DFT results

Within r2SCAN shifted to the HSE06 gap, Ag$_8$SiS$_6$ [No. 31] is found to have a refractive index at 589 nm (along a) of 2.93, a refractive index at 589 nm (along b) of 2.87 and a refractive index at 589 nm (along c) of 2.88. RaTiSi$_2$O$_7$ [No. 2] was studied in r2SCAN, where its electrons per atom (filled shells, Ti 3d) equals 2.1, its band centre from the valence band top (filled shells, Ti 3d) equals -2.41 eV, its electrons per atom (filled shells, Si 3p) equals 0.9, its band centre from the valence band top (filled shells, Si 3p) equals -4.60 eV, its electrons per atom (filled shells, O 2p) equals 5.1 and its band centre from the valence band top (filled shells, O 2p) equals -2.39 eV.